{"formula": "Zn3InGaO6", "sg": "R3m", "xc": "r²SCAN", "cell volume per atom [Å³/atom]": 11.7}
{"formula": "NbGaSi", "sg": "Cmcm", "xc": "HSE06", "enthalpy of formation [eV atom⁻¹]": -0.53}
{"formula": "Fe2TiSi", "sg": "Fm-3m", "xc": "r2SCAN+rVV10", "cell volume per atom [Å³/atom]": 11.2}
{"formula": "V4Si3O16", "sg": "I-43d", "xc": "r2SCAN+U", "G-modulus [GPa]": 9, "Young modulus [GPa]": 23}
{"formula": "Zr3SiC(010) slab", "sg": "Cmcm", "xc": "r²SCAN", "electron work function [eV]": 4.51}
{"formula": "Ti3Os5Ge2(11-20) slab", "sg": "R-3m", "xc": "r²SCAN", "electron work function [eV]": 4.70}
{"formula": "LiBeVO4", "sg": "R3", "case": "neutral O vacancy, O-rich", "xc": "r²SCAN", "ΔEf [eV]": 5.60}
{"formula": "K4Zn3H2F8(001) slab", "sg": "I4/mmm", "xc": "r²SCAN", "surface formation energy [J m⁻²]": 0.12}
{"formula": "RbKSi2", "sg": "P23", "xc": "HSE06", "theoretical band gap Eg [eV]": 1.76}
{"formula": "Mn12CP23", "sg": "P1", "xc": "r²SCAN", "crystal density [g cm⁻³]": 4.72, "ΔE vs. competing phases [meV atom⁻¹]": 108, "cohesive energy of the solid [eV atom⁻¹]": 3.78, "N(EF) [per eV per atom]": 0.11}
{"formula": "CsSc3Ru2Sn(001) slab", "sg": "I4/mmm", "xc": "r²SCAN", "electron work function [eV]": 1.06}
{"formula": "AlIrO3", "sg": "P63/mmc", "xc": "r²SCAN", "bulk elastic modulus [GPa]": 257}
{"formula": "mcconnellite (CuCrO2)", "xc": "r2SCAN+U", "total magnetic moment per atom [μB/atom]": 0.00}
{"formula": "Cu2InGaO4", "sg": "P-3m1", "xc": "HSE06", "cell volume per atom [Å³/atom]": 12.3}
{"formula": "NdCu2Si2", "sg": "I4/mmm", "xc": "r²SCAN", "bulk elastic modulus [GPa]": 120}
{"formula": "tetragonal As2O5", "xc": "DD-RSH-CAM with spin-orbit coupling", "theoretical DD-RSH-CAM minimum direct gap minus fundamental gap [eV]": 0.00}